Calculated properties

| compound | symmetry | theory | electron band mass [mₑ] | experiment |
|---|---|---|---|---|
| SiO2 (silicon dioxide) | P6222, hexagonal | PBEsol | 0.52 | SiO2 (amorphous): electron mass 0.5 m_e (film, tunnelling effective mass, thermally grown thin oxide, Fowler-Nordheim tunnelling) |